DFT results

Within DFT (r2SCAN), Sc4In (I4/m) is found to have a R(450 nm) of 47 %, a R(550 nm) of 57 %, a R(633 nm) of 58 % and a R(650 nm) of 57 %.